Computed values

| Compound | Case | Theory | Remark | Result |
|---|---|---|---|---|
| thermal ALD of CoSi2 on Co/Si-terminated CoSi2(110) from Co(EtCp)2, then SiH3Cl | doses: 10 Pa for 2 s then 100 Pa for 10 s, with 5 s purges | a mean-field microkinetic model on r2SCAN+rVV10//rev-vdW-DF2 (worse than guessing on published processes) | this model missed its lab check; growth from the precursor alone may be false; the model has no sink for the precursor's carbon, so any that stays limits growth; saturation is unsure, as dense layers rebuild the surface; no growth of CoSi2, with solid C favoured; that may be false, as this functional puts deposition too far uphill | net Co growth per cycle (200 °C) 0.00 atoms/nm²; net Si growth per cycle (200 °C) 0.00 atoms/nm² |
| thermal (non-plasma) ALD of Co onto Co(0001) with sequential Co(tmeda)Cl2 and B2H6 exposures, Co(tmeda)Cl2 first | doses: 10 Pa for 2 s then 100 Pa for 10 s, with 5 s purges, tmeda: tetramethylethylenediamine | a mean-field microkinetic model on optB88-vdW//rev-vdW-DF2 (worse than guessing on published processes) | this model missed its lab check; the model has no sink for the precursor's carbon, so any that stays limits growth; saturation is unsure, as dense layers rebuild the surface; self-limited growth, with solid C favoured | net Co growth per cycle (400 °C) 9.9 atoms/nm² |